[PBEsol] Ni2Pd3Co11 in Pm: mean density of states in a window of roughly ±0.4 eV centred on EF = 0.955 states/eV per atom, spin polarisation near the Fermi level = -63.55 %, max. atomic spin moment ms = 1.852 Bohr magnetons
[mBEEF] GaAu2Y3Mg3 in P-62m, neutral Ga interstitial (Ga_i), 27-atom supercell: mean density of states in a window of roughly ±0.4 eV centred on EF = 0.544 states/eV per atom
[HSE12s] Ga15SeN16 in R3m: calculated largest energy gap near the Fermi level = 1.420 eV, calculated HOMO-LUMO gap = 1.420 eV, max. atomic spin moment ms = 0.486 Bohr magnetons
[HSE06] Mg6Ag2Ga in P-3m1, neutral Mg vacancy (next to 4 Ag and 10 Mg), 36-atom cell, from the pure elements (remark: doubtful: it includes the strain energy of another functional's geometry): defect formation enthalpy ΔHf = 0.11 eV